Simulation summary

Task: estimate the r2SCAN+rVV10 result for H2 adsorbed on a full inhibitor layer of acetic acid (bound by AcOH + OH* → C2H3O2* + H2O; 4.5 per nm²) on hydroxylated monoclinic ZrO2(-111), with 4.5 bridging OH per nm² (1.33 nm² cell).
Answer: nearest-neighbour distance from the molecule's H to surface Zr 2.54 Å and adsorbate net charge from Bader analysis 0.01 e